Relaxed structures from a DFT study of a free-standing (101) film of 8 cation layers cut from tetragonal (P42/nmc) HfO2; indexed on a 3.6 × 3.6 × 5.2 Å cell, with 4 H2O taken up on each face per 45 Å² cell

They can include metastable forms, forms that only their symmetry keeps from distorting, and reference structures, such as a clean host or a free molecule. Many lattices were held, and may come from another functional. Learned potentials proposed many of the starting structures, and made any amorphous part.

A film (16 H, 32 Hf and 72 O atoms), relaxed in r2SCAN+rVV10:
120
Lattice="7.1306 0 0 3.5653 6.2695 0 0 0 40.7" pbc="T T F"
H 2.2 0.996 7.022
H 4.612 3.812 7.375
H 7.898 2.713 7.541
H 3.143 3.249 7.493
O 2.195 1.737 7.636
O 3.713 4.043 7.64
H 4.249 1.635 7.743
H 6.35 2.501 7.743
O 7.068 3.176 7.81
H 6.879 0.018 8.019
O 5.097 1.272 8.032
H 7.37 6.113 8.211
O 6.701 5.813 8.848
O 7.183 0.099 8.931
O 1.971 3.423 9.524
Hf 1.911 1.242 9.704
O 5.361 3.43 9.806
Hf 7.288 4.169 10.016
Hf 3.661 4.483 10.021
Hf 5.489 1.332 10.1
O 7.335 2.036 10.642
O 3.575 1.686 10.655
O 8.924 5.646 10.758
O 5.13 5.82 10.877
O 3.538 4.125 12.004
O 7.136 4.241 12.029
O 5.417 1.52 12.325
O 1.849 1.479 12.635
Hf 5.358 5.549 12.898
Hf 8.935 5.497 12.903
Hf 3.633 2.329 12.988
Hf 7.204 2.346 12.98
O 7.122 0.051 13.421
O 3.611 0.041 13.569
O 5.373 3.643 13.827
O 8.951 3.698 13.849
O 7.272 2.132 14.994
O 3.633 2.212 15.069
O 5.264 5.779 15.285
O 8.966 5.916 15.283
Hf 3.524 0.266 15.843
Hf 8.872 3.423 15.868
Hf 5.288 3.571 15.89
Hf 7.114 0.384 16.011
O 7.136 4.377 16.17
O 3.469 4.367 16.55
O 1.855 1.567 16.845
O 5.605 1.805 16.891
O 3.917 0.043 17.854
O 7.191 0.233 18.136
O 5.382 4.182 18.135
O 8.729 3.742 18.225
Hf 5.286 1.338 18.83
Hf 3.453 4.505 18.763
Hf 1.639 1.639 18.892
O 3.573 2.383 19.016
Hf 7.077 4.7 19.031
O 6.934 2.46 19.535
O 8.981 5.762 19.852
O 5.768 6.215 19.914
O 4.018 4.302 20.756
O 1.789 2.324 21.058
O 5.114 1.73 21.18
O 7.167 4.541 21.183
Hf 6.968 2.527 21.725
Hf 5.275 5.621 21.795
O 7.129 0.411 21.926
Hf 8.725 5.946 21.88
Hf 3.494 2.742 21.995
O 3.32 0.531 22.519
O 5.385 3.759 22.828
O 9.384 4.279 22.891
O 7.599 2.326 23.703
O 5.334 0.37 24.018
O 5.086 6.02 24.137
O 3.58 2.576 24.17
Hf 3.37 0.564 24.684
Hf 8.831 3.663 24.755
Hf 5.127 3.979 24.851
O 7.112 4.715 24.878
Hf 7.042 0.772 24.964
O 3.3 4.842 25.501
O 1.789 1.791 25.792
O 5.814 2.315 25.845
O 4.008 0.364 26.667
O 5.319 4.659 26.991
O 7.119 0.606 27.135
O 8.643 4.07 27.116
Hf 5.247 1.707 27.703
Hf 3.37 4.865 27.692
Hf 1.552 2.016 27.806
O 3.526 2.747 27.81
Hf 7.027 5.085 27.923
O 6.858 2.878 28.442
O 2.185 0.335 28.794
O 8.897 6.114 28.764
O 3.99 4.637 29.689
O 5.048 2.137 30.042
O 1.738 2.749 29.97
O 7.104 4.905 30.108
Hf 6.903 2.907 30.596
Hf 5.087 0.112 30.749
Hf 5.238 6.008 30.674
O 7.104 0.824 30.797
Hf 3.408 3.034 30.991
O 3.286 0.892 31.281
O 5.265 4.085 31.78
O 9.439 4.784 31.858
H 8.741 4.397 32.419
O 7.439 2.99 32.635
H 5.539 4.173 32.7
O 5.406 1.159 32.886
H 8.29 2.641 32.941
H 6.143 1.813 32.969
O 1.53 0.148 33.053
O 3.139 2.578 33.087
H 2.114 0.924 33.199
H 4.575 1.634 33.156
H 0.631 0.404 33.297
H 3.156 3.338 33.678

A film (16 H, 32 Hf and 72 O atoms), relaxed in r2SCAN+rVV10:
120
Lattice="7.1306 0 0 3.5653 6.2695 0 0 0 40.9" pbc="T T F"
H 5.564 0.885 7.044
H 8.125 3.064 7.006
O 7.348 3.632 7.062
H 6.641 2.994 7.294
H 4.283 2.98 7.552
O 5.569 1.562 7.727
H 2.802 2.611 7.81
O 3.429 3.398 7.784
H 2.603 0.579 7.851
H 7.653 5.205 7.984
O 1.925 1.237 8.064
H 3.989 6.19 8.286
O 7.575 5.749 8.796
O 3.635 6.03 9.177
O 5.467 3.507 9.489
Hf 5.369 1.08 9.705
O 8.824 3.335 9.742
Hf 3.583 4.03 9.992
Hf 1.674 1.268 10.147
O 3.637 1.851 10.27
Hf 7.141 4.294 10.271
O 6.944 1.917 10.771
O 8.894 5.646 10.985
O 5.708 5.743 11.017
O 3.912 3.95 11.983
O 1.822 1.83 12.308
O 7.21 4.151 12.348
O 5.16 1.429 12.633
Hf 7.007 2.164 12.988
Hf 5.297 5.295 12.996
Hf 8.761 5.624 13.04
O 0.023 0.031 13.174
Hf 3.497 2.386 13.262
O 3.335 0.121 13.739
O 5.383 3.515 14.055
O 9.326 3.908 14.098
O 7.56 1.987 14.956
O 8.91 6.263 15.27
O 3.593 2.229 15.389
O 5.096 5.708 15.409
Hf 3.393 0.214 15.93
Hf 8.828 3.332 15.985
Hf 5.142 3.652 16.091
O 7.111 4.369 16.135
Hf 7.039 0.433 16.217
O 3.301 4.491 16.732
O 1.799 1.477 17.033
O 5.796 1.976 17.098
O 4.007 0.025 17.913
O 5.317 4.349 18.226
O 7.129 0.276 18.382
O 8.63 3.726 18.353
Hf 3.351 4.532 18.9
Hf 5.243 1.357 18.963
Hf 1.549 1.684 19.056
O 3.531 2.417 19.075
Hf 7.023 4.749 19.176
O 6.839 2.547 19.703
O 8.907 5.759 20.004
O 2.23 0.022 20.069
O 3.999 4.327 20.877
O 1.734 2.394 21.189
O 5.041 1.755 21.311
O 7.109 4.585 21.355
Hf 6.895 2.57 21.865
Hf 5.225 5.66 21.927
O 7.076 0.453 22.031
Hf 8.657 5.987 22.027
Hf 3.439 2.786 22.141
O 3.253 0.586 22.67
O 5.322 3.79 22.971
O 9.347 4.33 23.038
O 7.551 2.361 23.84
O 5.278 0.423 24.155
O 3.522 2.62 24.323
O 5.02 6.057 24.273
Hf 3.307 0.606 24.824
Hf 8.772 3.703 24.895
Hf 5.064 4.023 24.994
O 7.053 4.757 25.007
Hf 6.984 0.814 25.11
O 3.237 4.889 25.648
O 1.728 1.829 25.937
O 5.764 2.362 25.99
O 3.956 0.403 26.802
O 5.26 4.713 27.126
O 7.063 0.65 27.285
O 8.579 4.109 27.256
Hf 5.189 1.746 27.84
Hf 3.311 4.905 27.836
Hf 1.492 2.064 27.95
O 3.47 2.79 27.942
Hf 6.966 5.13 28.065
O 6.792 2.924 28.592
O 2.144 0.394 28.94
O 8.829 6.151 28.895
O 3.956 4.664 29.825
O 1.687 2.83 30.123
O 4.978 2.174 30.21
O 7.049 4.951 30.253
Hf 6.844 2.948 30.74
Hf 5.158 6.07 30.815
Hf 4.996 0.144 30.879
O 7.015 0.861 30.861
Hf 3.36 3.079 31.16
O 3.21 0.944 31.438
O 5.24 4.166 31.925
O 9.36 4.813 32.024
O 7.399 2.744 32.772
H 9.712 5.194 32.837
H 5.478 4.152 32.857
H 0.865 1.27 33.02
O 1.292 0.357 33.108
O 5.297 1.024 33.051
H 8.108 3.296 33.121
H 6.087 1.572 33.224
H 4.51 1.623 33.272
O 3.327 2.675 33.256
H 2.193 0.621 33.357
H 3.44 3.385 33.894

A film (16 H, 32 Hf and 72 O atoms), relaxed in r2SCAN+rVV10:
120
Lattice="7.1306 0 0 3.5653 6.2695 0 0 0 40.3" pbc="T T F"
H 1.783 1.151 7.004
H 5.349 1.153 7.014
H 2.813 3.204 7.49
H 4.323 3.199 7.495
H 6.375 3.199 7.495
H 7.885 3.204 7.49
O 3.57 3.832 7.583
O 7.128 3.832 7.583
O 1.784 1.828 7.684
O 5.349 1.83 7.694
H 3.565 6.156 7.878
H 7.133 6.156 7.878
O 3.566 0.015 8.83
O 7.133 0.015 8.83
O 5.349 3.571 9.548
O 8.915 3.572 9.538
Hf 1.784 1.402 9.752
Hf 5.349 1.403 9.765
Hf 3.566 4.431 9.913
Hf 7.132 4.431 9.913
O 3.563 2.085 10.446
O 7.135 2.085 10.446
O 5.349 5.832 10.704
O 8.914 5.828 10.704
O 3.567 4.328 11.924
O 7.131 4.328 11.924
O 5.349 1.631 12.242
O 1.784 1.627 12.257
Hf 3.567 2.456 12.827
Hf 7.132 2.456 12.827
Hf 5.349 5.639 12.776
Hf 8.915 5.635 12.776
O 3.569 0.191 13.384
O 7.129 0.192 13.384
O 5.349 3.773 13.686
O 8.914 3.775 13.686
O 3.566 2.321 14.868
O 7.133 2.321 14.868
O 5.349 5.891 15.15
O 8.915 5.888 15.156
Hf 5.349 3.604 15.734
Hf 8.914 3.605 15.735
Hf 3.567 0.455 15.755
Hf 7.132 0.455 15.755
O 3.568 4.454 16.33
O 7.131 4.454 16.329
O 1.784 1.739 16.627
O 5.349 1.74 16.626
O 3.568 0.303 17.806
O 7.131 0.303 17.806
O 5.35 3.858 18.096
O 8.914 3.86 18.093
Hf 1.784 1.577 18.68
Hf 5.349 1.578 18.68
Hf 3.567 4.705 18.688
Hf 7.132 4.706 18.688
O 3.566 2.427 19.272
O 7.133 2.426 19.273
O 5.349 5.981 19.562
O 8.915 5.98 19.563
O 3.568 4.545 20.742
O 7.132 4.546 20.741
O 1.784 1.829 21.033
O 5.349 1.83 21.032
Hf 3.567 2.679 21.625
Hf 7.132 2.679 21.625
Hf 5.349 5.82 21.616
Hf 8.915 5.82 21.616
O 3.567 0.397 22.211
O 7.132 0.398 22.209
O 5.35 3.954 22.499
O 8.914 3.954 22.498
O 3.567 2.517 23.677
O 7.133 2.517 23.678
O 5.349 6.072 23.974
O 8.915 6.071 23.975
Hf 5.349 3.801 24.549
Hf 8.915 3.801 24.549
Hf 3.567 0.651 24.569
Hf 7.132 0.652 24.57
O 7.132 4.637 25.15
O 3.567 4.635 25.152
O 1.785 1.935 25.436
O 5.349 1.935 25.435
O 3.568 0.481 26.618
O 7.132 0.482 26.617
O 5.351 4.064 26.92
O 8.914 4.064 26.92
Hf 1.784 1.799 27.477
Hf 5.349 1.799 27.477
Hf 3.567 4.887 27.527
Hf 7.132 4.889 27.527
O 3.567 2.627 28.051
O 7.132 2.625 28.057
O 5.35 6.197 28.379
O 8.915 6.197 28.379
O 3.568 4.694 29.6
O 7.132 4.696 29.6
O 1.785 2.17 29.857
O 5.348 2.17 29.857
Hf 5.349 6.093 30.39
Hf 8.914 6.093 30.39
Hf 3.567 2.852 30.547
Hf 7.132 2.852 30.542
O 3.566 0.683 30.762
O 7.132 0.683 30.758
O 5.349 4.24 31.473
O 8.916 4.24 31.473
H 5.351 4.368 32.425
H 8.915 4.368 32.425
O 3.567 2.426 32.616
O 7.133 2.426 32.612
O 1.782 0.422 32.72
O 5.35 0.423 32.72
H 1.028 1.055 32.81
H 2.538 1.051 32.812
H 4.595 1.053 32.811
H 6.105 1.054 32.81
H 3.568 3.103 33.296
H 7.134 3.103 33.291

A film (16 H, 32 Hf and 72 O atoms), relaxed in r2SCAN+rVV10:
120
Lattice="7.1306 0 0 3.5653 6.2695 0 0 0 42.4" pbc="T T F"
H 2.85 0.099 6.994
O 3.178 0.102 7.896
H 2.418 0.457 8.483
H 7.163 4.953 8.562
H 4.434 1.297 8.808
O 7.549 4.16 9.038
H 8.51 4.278 9.001
H 7.964 1.702 9.12
O 1.379 0.978 9.454
O 4.973 1.72 9.492
H 3.612 6.156 9.718
H 5.114 3.226 9.912
O 10.027 5.714 10.232
O 5.226 4.012 10.537
O 1.903 3.313 10.919
O 6.947 6.183 10.981
Hf 5.278 0.904 11.317
Hf 7.208 4.155 11.308
Hf 1.897 1.288 11.469
O 6.975 1.994 11.485
Hf 3.505 4.303 11.694
O 3.807 2.21 12.12
O 8.857 5.359 12.426
O 4.71 5.866 12.476
O 6.586 3.933 13.265
O 1.734 1.942 13.602
O 5.534 1.344 13.781
O 3.451 4.167 13.84
Hf 3.7 2.149 14.297
Hf 5.353 5.27 14.335
O 3.507 0.035 14.458
Hf 7.148 2.379 14.545
Hf 9.061 5.589 14.468
O 0.209 0.185 15.1
O 5.288 3.407 15.38
O 8.359 3.914 15.451
O 3.055 1.959 16.269
O 5.307 0.011 16.584
O 7.061 2.212 16.737
O 5.569 5.66 16.706
Hf 0.153 0.204 17.254
Hf 8.945 3.293 17.309
Hf 5.518 3.619 17.409
O 3.531 4.353 17.411
Hf 3.604 0.416 17.538
O 7.354 4.483 18.062
O 1.72 1.427 18.36
O 4.832 1.96 18.424
O 10.194 6.263 19.231
O 5.328 4.331 19.542
O 3.519 0.254 19.712
O 9.155 3.693 19.663
Hf 7.301 4.507 20.217
Hf 5.404 1.329 20.282
Hf 1.974 1.658 20.385
O 7.118 2.392 20.387
Hf 3.625 4.723 20.498
O 3.811 2.525 21.029
O 8.871 5.728 21.326
O 4.848 6.267 21.392
O 6.644 4.3 22.195
O 1.783 2.369 22.509
O 5.608 1.729 22.632
O 3.54 4.561 22.68
Hf 3.754 2.547 23.189
Hf 5.424 5.636 23.248
Hf 9.126 5.965 23.347
O 3.573 0.428 23.354
Hf 7.208 2.761 23.464
O 7.397 0.562 23.994
O 5.331 3.771 24.298
O 8.432 4.305 24.351
O 3.097 2.339 25.16
O 5.373 0.388 25.478
O 7.129 2.598 25.643
O 5.626 6.043 25.609
Hf 7.339 0.587 26.154
Hf 9.007 3.695 26.205
Hf 5.591 4.01 26.323
O 3.597 4.734 26.339
Hf 3.669 0.793 26.436
O 7.416 4.866 26.975
O 1.801 1.838 27.267
O 4.898 2.335 27.292
O 6.699 0.385 28.129
O 5.39 4.671 28.47
O 3.613 0.635 28.607
O 9.194 4.135 28.649
Hf 5.473 1.75 29.146
Hf 7.33 4.911 29.194
Hf 2.034 2.08 29.275
O 7.179 2.783 29.302
Hf 3.694 5.137 29.433
O 3.879 2.898 29.933
O 1.423 0.376 30.204
O 9.023 6.255 30.322
O 6.793 4.722 31.175
O 1.817 2.732 31.45
O 3.706 4.954 31.622
O 5.655 2.293 31.789
Hf 3.726 2.932 32.088
Hf 5.521 6.133 32.097
Hf 5.719 0.207 32.346
O 3.654 0.878 32.455
Hf 7.319 3.183 32.602
O 7.542 0.978 32.849
O 8.583 4.785 33.317
O 5.767 4.649 33.551
H 9.273 4.377 33.895
O 3.516 3.334 34.087
H 5.043 4.248 34.075
O 5.54 0.894 34.517
H 3.237 2.599 34.663
O 7.374 2.729 34.655
H 6.179 1.632 34.757
H 4.67 1.057 34.904
H 2.33 0.234 35.063
H 1.566 1.58 35.198
H 7.262 3.509 35.207
O 2.418 1.132 35.406

A film (16 H, 32 Hf and 72 O atoms), relaxed in r2SCAN+rVV10:
120
Lattice="7.1306 0 0 3.5653 6.2695 0 0 0 43.6" pbc="T T F"
H 6.638 0.552 7.003
O 6.874 0.442 7.926
H 6.036 0.695 8.486
H 3.681 5.158 8.533
H 0.863 1.484 8.786
O 4.056 4.349 8.967
H 5.009 4.523 9.033
H 4.437 1.826 9.08
O 4.958 1.081 9.405
O 1.537 1.825 9.414
H 8.631 2.823 9.604
H 3.585 0.023 9.69
O 6.444 5.836 10.201
O 8.805 4.061 10.542
O 6.997 0.038 10.919
O 5.467 3.418 10.885
Hf 3.58 4.248 11.236
Hf 1.74 0.972 11.43
Hf 5.48 1.397 11.434
O 3.433 2.066 11.465
Hf 7.135 4.387 11.606
O 7.372 2.282 12.078
O 5.319 5.456 12.424
O 8.305 5.975 12.442
O 3.062 4.047 13.235
O 5.333 1.993 13.584
O 1.97 1.434 13.721
O 7.064 4.251 13.778
Hf 7.275 2.257 14.279
Hf 8.935 5.379 14.295
Hf 5.528 5.65 14.444
Hf 3.611 2.47 14.499
O 7.109 0.121 14.551
O 3.769 0.264 15.057
O 8.882 3.515 15.343
O 4.862 3.956 15.388
O 6.71 2.127 16.258
O 5.372 6.17 16.622
O 3.532 2.283 16.652
O 9.078 5.746 16.703
Hf 3.727 0.324 17.266
Hf 5.379 3.443 17.31
Hf 7.185 0.477 17.442
Hf 9.082 3.653 17.377
O 7.142 4.416 17.706
O 3.711 4.514 18.008
O 5.343 1.594 18.288
O 1.414 1.903 18.282
O 3.37 0.246 19.303
O 7.118 0.29 19.522
O 5.428 3.784 19.675
O 8.952 3.964 19.682
Hf 1.761 1.542 20.271
Hf 5.417 1.59 20.333
Hf 3.671 4.658 20.292
Hf 7.157 4.734 20.322
O 3.563 2.375 20.843
O 7.146 2.473 20.941
O 5.365 5.943 21.161
O 8.832 6.02 21.224
O 3.749 4.455 22.339
O 7.108 4.596 22.367
O 1.722 1.765 22.605
O 5.336 1.856 22.751
Hf 3.453 2.634 23.215
Hf 5.303 5.774 23.211
Hf 7.125 2.733 23.287
Hf 8.777 5.885 23.285
O 7.084 0.23 23.903
O 3.453 0.479 23.882
O 8.929 3.963 23.998
O 5.636 4.037 24.291
O 7.544 2.319 25.253
O 3.588 2.684 25.256
O 8.739 6.001 25.546
O 5.345 6.109 25.916
Hf 8.857 3.777 26.095
Hf 6.952 0.593 26.178
Hf 3.53 0.836 26.263
Hf 5.188 3.948 26.307
O 5.391 1.976 26.894
O 3.382 4.784 26.856
O 7.122 4.304 26.966
O 2.232 2.161 27.31
O 4.069 0.29 28.164
O 7.175 0.743 28.209
O 5.134 4.003 28.502
Hf 5.307 1.8 29.055
O 8.95 4.145 29.052
Hf 6.963 4.863 29.126
Hf 1.637 2.017 29.286
Hf 3.547 5.163 29.256
O 1.876 0.011 29.768
O 6.943 2.828 29.789
O 3.589 2.267 29.989
O 5.862 0.229 30.322
O 4.174 4.587 31.127
O 7.168 5.075 31.17
O 1.522 1.969 31.48
Hf 5.387 6.143 31.905
O 5.487 2.184 32.091
Hf 3.431 2.888 32.126
Hf 5.255 0.017 32.281
Hf 7.183 3.269 32.285
O 9.078 4.261 32.62
O 3.432 0.861 32.666
O 0.101 0.169 33.06
O 5.998 4.733 33.368
H 7.342 0.952 33.688
H 5.283 4.288 33.882
O 7.478 2.458 34.113
O 3.954 3.19 34.141
H 4.498 2.465 34.476
O 4.906 0.014 34.552
H 7.511 6.158 34.585
H 8.017 2.882 34.796
H 8.861 5.493 35.028
H 2.913 3.714 35.11
O 9.282 4.071 35.694
H 2.477 4.072 36.597
